YZn2Ga2 in P4/nmm, (100) surface, 8.1 Å film
functional: r2SCAN
DOS within ~0.2 eV of E_F: 0.410 states/eV per atom

MgZr, (001) film, about 10 Å thick ({100} on the underlying cubic axes), with Cd for the outermost Mg
functional: r2SCAN
DOS within ~0.2 eV of E_F: 1.134 states/eV per atom

orthorhombic CaNi2P4(100) surface in No. 70, 5.1 Å thin film
functional: HISS
DOS within ~0.2 eV of E_F: 0.286 states/eV per atom

rhombohedral Mg3Au2Ag2(0001) surface in No. 166, 6.7 Å thin film
functional: r²SCAN+SOC
DOS within ~0.2 eV of E_F: 0.314 states/eV per atom

hexagonal Zr3O in No. 182
functional: r2SCAN
DOS within ~0.2 eV of E_F: 0.634 states/eV per atom

tetragonal Hf2CuIn(100) surface in No. 139, 11.0 Å thin film
functional: r²SCAN+rVV10
DOS within ~0.2 eV of E_F: 0.852 states/eV per atom

hexagonal Au3Ag2In in No. 187
functional: r²SCAN+SOC
DOS within ~0.2 eV of E_F: 0.275 states/eV per atom

monoclinic W4B3(110) surface in No. 12, 11.8 Å thin film
functional: WC
DOS within ~0.2 eV of E_F: 0.482 states/eV per atom